Calculated properties

rev-vdW-DF2//r2SCAN+rVV10 gives the reaction Si-H* + MoO2Cl2 → Si-MoO2Cl* + HCl on 4H-SiC(0001), with one H on each top Si atom (0.98 nm² cell) (remark: not checked against measurements; on the hexagonally stacked one of this polytype's two terraces) an adsorbed-product state energy with respect to the isolated reactants of 1.05 eV, an energy of the separated products relative to the separated reactants of 1.26 eV and an energy cost of desorbing the volatile by-product of 0.22 eV.
RPBE//rev-vdW-DF2 gives the reaction Ir(chd)* + O* → Ir(cyclo[CH2CHCHCHCHCH])* + OH* on Ir(111) (chd: 1,3-cyclohexadiene) (remark: this method puts whole depositions too far uphill) a reaction energy E_rxn, non-interacting separate adsorbates of 0.24 eV.
RPBE//rev-vdW-DF2 predicts that the reaction C2H5* → CH3CH* + H* on Al-terminated θ-CuAl2(001) (remark: not checked against measurements) has a reaction energy E_rxn, non-interacting separate adsorbates of 0.20 eV.
r2SCAN+rVV10 gives the reaction NH2* + aniline → NHPh* + NH3 on Si(100)-(2×1) with one Si–NH2 and one Si–H per dimer and all Si–NH2 sites along the same edge of the row (simulation cell cross-section 1.18 nm²) (remark: not checked against measurements) an adsorbed-product state energy with respect to the isolated reactants of -0.56 eV, an energy of the separated products relative to the separated reactants of -0.21 eV and an energy cost of desorbing the volatile by-product of 0.35 eV.
r2SCAN+rVV10//rev-vdW-DF2 gives the reaction CH2OH* → CH2* + OH* on Ni-terminated δ-Ni2Si(100) (axes b < a < c) (remark: not checked against measurements) a reaction energy E_rxn, non-interacting separate adsorbates of -0.82 eV.
RPBE//rev-vdW-DF2 predicts that SiICH2CHCH2(ads) → SiCH2CHCH2(ads) + I(ads) on Si-terminated PtSi(011) (axes b < a < c) (remark: not checked against measurements) has a reaction energy E_rxn, non-interacting separate adsorbates of -0.36 eV.
r2SCAN+rVV10//rev-vdW-DF2 gives the decomposition of surface-bound CH2CHCHCHO to surface-bound CH2CHCHCO and hydrogen adatom on Ru(0001) (remark: not checked against measurements) a reaction energy E_rxn, non-interacting separate adsorbates of -0.36 eV.
RPBE//rev-vdW-DF2 predicts that the decomposition of surface-bound CH3C(O)CHC(CH2)O to surface-bound CH2C(O)CHC(CH2)O and hydrogen adatom on Ni(111) (remark: not checked against measurements) has a reaction energy E_rxn, non-interacting separate adsorbates of 0.25 eV.